Calculated properties

## In5P4Sb(0 1 0) surface in Cm, film thickness 4.2 Å
SevenNet-0 (machine-learned potential) results
specific surface energy: 0.38 J m⁻²

## La6GeSe5(0 1 0) surface in C2/m, film thickness 6.4 Å
PET-OMAD-S (machine-learned potential) results
specific surface energy: 0.73 J m⁻²